Calculated properties

Task: estimate the r2SCAN result for the Nb3Pd/a-Al2O3 interface (remark: a learned potential made the glass; this method failed a lab check: effective work function on HfO₂).
Answer: effective work function 4.096 eV

Q: What does r2SCAN give for AlCr on amorphous Al2O3 (remark: a learned potential made the glass; this method failed a lab check: effective work function on HfO₂)?
A: The effective work function is 3.673 eV.

Task: estimate the r2SCAN result for the crystalline Ta3WC4/a-HfO2 interface (remark: a learned potential made the glass; this method failed its lab check).
Answer: effective work function 3.942 eV

Task: estimate the r2SCAN result for the crystalline HfTiN2/a-Al2O3 interface, with 4.5 interfacial O atoms per nm² (remark: a learned potential made the glass; this method failed its lab check).
Answer: effective work function 4.754 eV